ωB97X-D3(BJ) gives the reactant adduct of the vapor-phase abstraction step ScBr3 + GeH3 → ScBr2 + GeH3Br (doublet) an interatomic distance R(Sc-Br) for the bond cleaved during the reaction of 2.43 Å, a Mayer bond index of the Sc-Br bond that the reaction cleaves of 1.06, a Ge–Br separation for the bond created by the reaction of 3.66 Å and a MBO of the Ge–Br bond that forms in the reaction of 0.00.

ωB97X-D3(BJ) gives gas-phase protolytic ligand exchange between ScBr3 and HN(CH3)2 forming Sc(N(CH3)2)Br2 and HBr a r(Sc–Br) of the reacting bond in the first reactant of 2.41 Å, a Mayer bond order (MBO) of the reactive Sc–Br bond in the first reactant of 1.12, a q(Sc) (Hirshfeld, reactant 1) of 0.59 e, a reacting H-N bond distance in reactant 2 of 1.01 Å and a Mayer's bond order for the reacting hydrogen-nitrogen bond in the second-listed reactant of 0.98.